Calculated properties

amorphous In-Zn oxide (In:Zn = 1:5), O atom (bonded to 4 Zn; 3.03 Å from the defect) at an O vacancy holding one H (charge -1; as H on metal; the missing O was bonded to 1 In and 3 Zn; nearest metals Zn at 1.8 Å, Zn at 2.2 Å, In at 2.3 Å, Zn at 2.5 Å and Zn at 3.1 Å) / HSE06 on r2SCAN geometries (remark: such values missed their lab check; a learned potential made the glass; it may ionize in a larger cell; metals trap two of the electrons, and in HSE06 such forms are almost never as stable as charge +1) / quadrupole coupling C_Q of ¹⁷O: 2.42 MHz
InGaZnO₄ (amorphous, low density, 4.75 g/cm³), O atom (bonded to 2 In and 1 Ga at 1.80 to 2.13 Å), defect-free, melt-quenched sample 1 / r2SCAN with semicore states (remark: such values missed their lab check; a learned potential made the glass) / quadrupole coupling C_Q of ¹⁷O: 4.12 MHz
amorphous In-Ga oxide (In:Ga = 1:1), O atom (bonded to 3 In; 3.65 Å from the defect) at interstitial H (charge +1; as a hydroxyl; nearest metals Ga at 2.4 Å, Ga at 2.5 Å, In at 2.5 Å, In at 2.6 Å and Ga at 3.1 Å) / LAK on r2SCAN geometries (remark: such values missed their lab check; a learned potential made the glass) / quadrupole coupling C_Q of ¹⁷O: 4.32 MHz
amorphous phase of In-Ga-Zn-O with 2:1:2 cation stoichiometry, O atom (bonded to 3 In; to 3 In and 1 Ga without the defect; 2.63 Å from the defect) at an O vacancy holding one H (charge -1; as H on metal; the missing O was bonded to 2 In and 2 Zn; nearest metals In at 2.2 Å, In at 2.2 Å, Zn at 2.5 Å, Zn at 2.9 Å and Zn at 3.0 Å) / r²SCAN (remark: such values missed their lab check; a learned potential made the glass; it may ionize in a larger cell; metals trap two of the electrons, and in HSE06 such forms are almost never as stable as charge +1; includes a lasting rearrangement of the glass; the sign means little, as η is near 1) / quadrupole coupling C_Q of ¹⁷O: 3.18 MHz / field-gradient asymmetry η: 0.99
amorphous phase of In-Ga-Zn-O with 1:1:4 cation stoichiometry, O atom (bonded to 4 Zn at 1.92 to 2.06 Å), defect-free, melt-quenched sample 4 / r2SCAN with semicore states (remark: such values missed their lab check; a learned potential made the glass) / quadrupole coupling C_Q of ¹⁷O: -2.13 MHz
amorphous phase of In-Ga-Zn-O with 2:2:1 cation stoichiometry, O atom (bonded to 3 In and 1 Zn at 1.96 to 2.36 Å), defect-free, melt-quenched sample 7 / LAK on r2SCAN geometries (remark: such values missed their lab check; a learned potential made the glass) / quadrupole coupling C_Q of ¹⁷O: -2.98 MHz
Ga-Zn-O in the amorphous phase (Ga:Zn at. ratio 5:1), O atom (bonded to 3 Ga; 2.19 Å from the defect) at interstitial H (charge -1; as a hydroxyl; nearest metals Ga at 2.3 Å, Zn at 2.8 Å, Ga at 3.0 Å, Ga at 3.1 Å and Ga at 3.1 Å) / LAK on r2SCAN geometries (remark: such values missed their lab check; a learned potential made the glass; metals trap two of the electrons, and in HSE06 such forms are almost never as stable as charge +1) / quadrupole coupling C_Q of ¹⁷O: 3.69 MHz
In-Ga-O in the amorphous phase (In:Ga at. ratio 3:1), O atom (bonded to 3 In at 1.99 to 2.17 Å), defect-free, melt-quenched sample 4 / HSE06 on r2SCAN geometries (remark: such values missed their lab check; a learned potential made the glass) / quadrupole coupling C_Q of ¹⁷O: 5.77 MHz